* Ga6PAs5 (100) surface (space group C2, No. 5), film 17.9 angstroms in thickness: PBEsol+D3(BJ) CBM depth below vacuum 4.11 eV
* B4PAs2Sb (space group Cm), (010) surface, 3.4 Å film: r2SCAN CBM depth below vacuum 4.14 eV
* RbKCdO2 (space group I4mm), (110) surface, 11.3 Å film: PBEsol CBM depth below vacuum 2.19 eV
* Sn2PtS6 (space group C2/m, No. 12), 2D slab, thickness of 2 layers: rev-vdW-DF2 CBM depth below vacuum 5.05 eV
* HBiSe2O6, 2D slab: PBEsol (remark: doubtful) CBM depth below vacuum 2.42 eV
* Ra2TlTaO6 (110) surface (space group Fm-3m, No. 225), film 9.0 angstroms in thickness: r2SCAN CBM depth below vacuum 5.07 eV
* Li2S (space group P63/mmc), (11-20) surface, 3.9 Å film: HSE06@PBE CBM depth below vacuum 1.51 eV
* Cu2CrSe4, substitutional Bi on the Cu site (BiCu) in a sheet, site fraction 1/8: HSE06 CBM depth below vacuum 5.26 eV
* BaCaCdAs2 (100) surface (space group Cmc21, No. 36), film 8.8 angstroms in thickness: PBEsol CBM depth below vacuum 3.07 eV
* Sb6S4Se2Te3 (space group Cm, No. 8), 2D slab, thickness of 2 layers: HLE17 (remark: doubtful) CBM depth below vacuum 5.35 eV
* scheelite-type ScVO4 (space group I41/a), (001) surface, 7.9 Å film: PBEsol+U CBM depth below vacuum 5.15 eV
* GeTe2, (001)-oriented film, ≈12 Å thick, Te → Se substitution at the outermost Te sites: r2SCAN CBM depth below vacuum 4.79 eV
* Cd5Se2Te3 (100) surface (space group Imm2, No. 44), film 9.0 angstroms in thickness: vdW-DF2 CBM depth below vacuum 4.55 eV
* In4PAsSb2 (11-20) surface (space group P3m1, No. 156), film 8.8 angstroms in thickness: PBEsol CBM depth below vacuum 3.89 eV
* Sc2Te3 (space group P21/m), (010) surface, 6.1 Å film: LDA CBM depth below vacuum 4.69 eV
* RbAgS3 (001) surface (space group C2/c, No. 15), film 7.0 angstroms in thickness: LDA CBM depth below vacuum 2.58 eV
* AlSiO3 (10-10) surface (space group P-31m, No. 162), film 12.3 angstroms in thickness: HSE06 CBM depth below vacuum 1.60 eV
* Rb2PdO2 (010) surface (space group Cmc21, No. 36), film 22.3 angstroms in thickness: r2SCAN CBM depth below vacuum 1.26 eV
* In5AlAs6 (10-10) surface (space group P31m, No. 157), film 12.7 angstroms in thickness: N12-SX CBM depth below vacuum 3.63 eV
* Sc2In3N5 (space group R3m), (11-20) surface, 3.5 Å film: optPBE-vdW CBM depth below vacuum 3.41 eV
* SrO (10-11) surface (space group P63/mmc, No. 194), film 9.0 angstroms in thickness: r2SCAN CBM depth below vacuum 2.45 eV [measured: SrO (Fm-3m): electron affinity 1 eV]
* KTlCdSnTe4 (010) surface (space group I222, No. 23), film 12.6 angstroms in thickness: HSE06 CBM depth below vacuum 3.97 eV
* wurtzite-derived Mg2SbN3 (100) surface, film 10.3 angstroms in thickness: r2SCAN CBM depth below vacuum 3.07 eV
* BaPbHgO2Br2 (010) surface (space group Cm, No. 8), film 6.2 angstroms in thickness: HSE06 CBM depth below vacuum 2.28 eV